- otherwise H-saturated Si(001)(2×1), reaction SnCl4(g) → SnCl3* + Cl* (dissociative adsorption) at neighbouring atoms of two dimers in one row (bare Ge and bare Ge), lateral cell area of 2.36 nm²: r2SCAN+rVV10 zero-point correction to ΔE<sub>rxn</sub>, from the separated reactants to the product 0.03 eV